First-principles data

Formula	Space group	System	Method	Remark	Total (electronic + ionic) dielectric constant
In2GaNaCl6	R-3, rhombohedral	-	PBEsol	-	18.3
BeCdSi2P4	I-4	-	PBEsol	-	12.4
LiBSe2	I-42d, tetragonal	under 1.5 GPa	BLYP	-	8.1
PdRb2S2	Immm, orthorhombic	-	r2SCAN+D3(BJ)	-	8.1
SiS2	Pna21, orthorhombic	-	r2SCAN	-	7.3
Na3TaS2Se2	Fmm2	-	r2SCAN	-	12.9
Al2GeO5	Cmcm, orthorhombic	-	PBEsol	-	11.6
CdMgSi2As4	I-4, tetragonal	+2.4% [110] uniaxial strain	r2SCAN	-	12.4
CaCsCl3	P4/mbm, tetragonal	-	r2SCAN	doubtful	8.9
Mg2Cd3S4Se	Imm2	-	PBEsol	-	8.5
Li6PO5I	F-43m, cubic	-	SOGGA	-	7.8
orthorhombic ZnSiN2	-	biaxial ε_∥ = +0.5%, (001) plane	PBEsol	-	9.9
Na2Be2AsP	C2/m	-	PBEsol	doubtful	11.9
Ba2CsO6I	R3, rhombohedral	-	PBEsol	-	11.7
GaNaRb2I4	P2/m, monoclinic	under 1 GPa	r2SCAN	-	9.2
Sc2CaO4	Fd-3m, cubic	-	r2SCAN+D3(BJ)	-	15.8
Cd2Sc3InO8	R-3m	-1.2% biaxial strain in the (0001) plane	r2SCAN+D3(BJ)	-	13.1
InAl3Mg2Se8	R-3m, rhombohedral	-	r2SCAN	-	11.7
BeCdZn3Se5	Imm2	-	PBEsol	doubtful	10.2
TaSr2RbO5	Immm, orthorhombic	-	r2SCAN	-	21.0
Bi5SbWO12	P1, triclinic	biaxial ε_∥ = +3%, (010) plane	r2SCAN	-	37.8
Au2Cs4PAs	Amm2, orthorhombic	-	PBEsol	doubtful	15.1
LaSbO4	C2/c, monoclinic	constrained to the LaBiO4 lattice	PBEsol	-	19.4
LiNa2O3	Cm, monoclinic	-	r2SCAN	-	5.1